Computed values

We ran HSE06 on r²SCAN geometries on an O atom (neighbours Ga at 1.91 Å (which has 3 O), Zn at 1.95 Å (3 O), Zn at 1.97 Å (4 O), In at 2.35 Å (5 O); 2.85 Å from the defect) at an O vacancy (charge +1; the missing O was bonded to 1 In, 2 Ga and 1 Zn; nearest metals Ga at 1.9 Å, Ga at 2.1 Å, In at 2.3 Å, Zn at 2.5 Å and Ga at 2.9 Å) in low-density amorphous structure of InGaZnO4 at 4.75 grams per cubic centimetre (remark: not checked against measurements; a learned potential made the glass; this form is never the stable one in HSE06) and found that its ¹⁷O isotropic hyperfine coupling constant is -105 MHz, its smallest-magnitude ¹⁷O A-tensor principal component is -96.0 MHz, its ¹⁷O hyperfine tensor eigenvalue of second-largest magnitude is -97.0 MHz and its largest-magnitude principal value of the ¹⁷O hyperfine tensor is -120 MHz.